Within rev-vdW-DF2, an ordered monolayer of the carboxylic acid C7H5F9O2 (R-COOH → RCOO* + H*, R = 1H,1H,2H,2H-perfluorohexyl, H* on a surface anion) on clean (001) surface of monoclinic HfO2 (coverage 2.53 molecules nm⁻², 2 per surface cell) (remark: this kind of calculation missed its lab check; such tilts were far too large; includes a rearrangement of the surface) is found to have a tail tilt ⟨θ⟩ from the surface normal of 61 degrees.